Simulation summary

monoclinic HfO2(11-1)/X1-La2SiO5(010) junction by r2SCAN+rVV10 -> work of separation 1.11 J/m², shortest distance across 2.09 Å, interface dipole 1.42 eV